Computed values

Formula & Symmetry & Functional & Total e–ph coupling constant & Share of the total EPC constant due to the three lowest-frequency phonon branches [%] & Superconducting transition temperature [K] & Superconducting Tc from anisotropic theory [K] & Renormalized Sommerfeld coefficient γ$_{0}$(1 + λ$_{ep}$) [mJ/(K² mol of formula units)] & Total density of states at E$_{F}$ (spin up + spin down) [per eV per atom] \\
\hline
half-Heusler MgPdSb & F-43m & DFT-r2SCAN & 0.35 & 50 & 0.00 & 0.00 & 3.8 & 0.40 \\
Sc$_{3}$Se$_{2}$S$_{2}$ & #12 & DFT-r2SCAN & 0.24 & 12 & 0.00 & 0.00 & 5.8 & 0.28 \\